{"formula": "a C dangling bond (backed by three Si) near the interface of SiO2 on the polar faces of 4H-SiC", "case": "0.8 Å into the 4H-SiC from interface 2, the C face, (000-1), of 4H-SiC against SiO2, total charge 0, reaction: C-H + H2O → C-OH + H2", "xc": "RPBE", "remark": "one path at one site in one model; not checked against measurements", "energy barrier from the initial state to the transition state [eV]": 3.83, "reverse reaction barrier [eV]": 1.72, "reaction energy, ΔE [eV]": 2.11}
{"formula": "regular Si-Si bond near the SiO2/Si(001) interface", "case": "0.2 Å into the amorphous SiO2 from interface 2, total charge 0, reaction: Si-Si + NH3 → Si-NH2 + H-Si", "xc": "HISS", "remark": "one path at one site in one model; the bonds that change differ from those named; not checked against measurements", "energy barrier from the initial state to the transition state [eV]": 3.32, "reverse reaction barrier [eV]": 1.09, "reaction energy, ΔE [eV]": 2.23}
{"formula": "an O dangling bond (backed by one Si) near the interface of SiO2 on Si0.75Ge0.25(001) strained to Si", "case": "5.3 Å into the amorphous SiO2 from interface 1, total charge 0, reaction: O-H + H′2 → O-H′ + HH′", "xc": "DFT-HSE06", "remark": "one path at one site in one model; the reactants have a lower arrangement; this method missed its lab check", "energy barrier from the initial state to the transition state [eV]": 2.80}
{"formula": "a regular O atom near the interface of amorphous SiO2 on amorphous InGaZnO4 (model 2)", "case": "0.5 Å into the amorphous InGaZnO4 from interface 1, total charge +1, reaction: O-H → H on another O, sought towards the channel's middle", "xc": "HISS", "remark": "one path at one site in one model; an end point may not be fully relaxed; may include a change elsewhere in the stack; the path dips below its start; not checked against measurements", "energy barrier from the initial state to the transition state [eV]": 0.61, "reaction energy, ΔE [eV]": 0.07}